Calculated properties

With r²SCAN+SOC, we obtain for a neutral Ba interstitial in Ba2CuGa7 (P4mm) (30-atom supercell, elemental reference states) (remark: doubtful: it includes the strain energy of another functional's geometry) a formation energy of 4.2 eV. With DFT-HSE06, we obtain for a neutral Co-site vacancy (site 2 of 2) in MoCo6Al (P-6m2) (24-atom supercell, elemental reference states) (remark: doubtful: it includes the strain energy of another functional's geometry) a formation energy of 0.6 eV.